DFT results

Crystal	Symmetry	Functional	Calculated band gap [eV]
Bi3AsTe6	P2_1/m, #11	HSE06+D3	0.61
Al5Sb3Te3	Pmm2, #25	r2SCAN+rVV10	1.16
Ca4SiN4	P2_1/c, #14	GW (G0W0@r2SCAN)	2.76
KNaO	P4/nmm, #129	HSE06 hybrid DFT	3.95